tetragonal V₃CrMoAl [I4/mmm] | AM05 (remark: doubtful: it includes the strain energy of another functional's geometry) | energy of mixing from V3Cr2Al and V3Mo2Al in the P4/mmm structure: 15.03 meV/atom